Computed values

Electrons in Ge2N6Sr5 [C2/c, No. 15] was studied in HSE06 with spin–orbit coupling, where its thermoelectric power (TEP) at 300 K with doping of 1e+18 per cubic centimetre equals -339 μV/K, its thermoelectric power (TEP) at 300 K with doping of 1e+19 per cubic centimetre equals -156 μV/K and its thermoelectric power (TEP) at 300 K with doping of 1e+20 per cubic centimetre equals -44 μV/K.
Mn2SnO4 (manganese orthostannate) [Imma, No. 74] was studied in r2SCAN+U, where its calculated band gap equals 0.40 eV.
B2BaBe2F2O6Zn [P-3, No. 147] was studied in r²SCAN, where its energy above the convex hull equals 0.0 meV atom⁻¹, its atomisation energy per atom equals 5.97 eV atom⁻¹ and its theoretical density equals 4.44 g cm⁻³.
AgAlSSe [I2_12_12_1, No. 24] was studied in r²SCAN (remark: without LO-TO splitting), where its top zone-centre optical mode equals 430 cm^-1.
InS (indium monosulfide) [R3m, No. 160] was studied in r2SCAN+rVV10, where its one-dimensional rms displacement of In atoms at 298 K equals 0.118 Å and its one-dimensional rms displacement of S atoms at 298 K equals 0.114 Å.
MgTi2O5 (magnesium dititanate) [Cmc2_1, No. 36] (T = 300 K) was studied in r²SCAN, where its lattice thermal conductivity equals 6.3 W m-1 K-1, its lattice contribution to thermal conductivity in the isotopically pure limit equals 6.3 W m-1 K-1, its lattice contribution to the thermal conductivity with 100 nm grains equals 4.2 W m-1 K-1, its lattice component of thermal diffusivity equals 2.3 mm²/s, its isochoric volumetric heat capacity equals 2.68 MJ/(m³ K) and its anharmonic phonon linewidth as a percentage of phonon frequency (weighted by heat capacity) equals 3.6.
Pa2N3Cl [C2/m] (at 600 K) was studied in r2SCAN+rVV10, where its lattice thermal conductivity equals 3.1 W m-1 K-1, its lattice contribution to thermal conductivity in the isotopically pure limit equals 3.1 W m-1 K-1, its lattice contribution to the thermal conductivity with 100 nm grains equals 2.5 W m-1 K-1, its lattice component of thermal diffusivity equals 1.4 mm²/s, its isochoric volumetric heat capacity equals 2.26 MJ/(m³ K) and its anharmonic phonon linewidth as a percentage of phonon frequency (weighted by heat capacity) equals 3.6.
3R-molybdenum disulfide [R3m, No. 160] was studied in r2SCAN+rVV10, where its specific heat capacity at 300 K equals 0.392 J g⁻¹ K⁻¹.